Calculated properties

crystal & case & method & mean distance from C to 3 Si neighbours (for the defect's C, 64-site cell, one k-point) [Å] \\
\hline
c-Si & pair made of Pt at a substitutional site and the C interstitial, charge +1, Cs symmetry & PBEsol at r2SCAN's lattice & 1.827 \\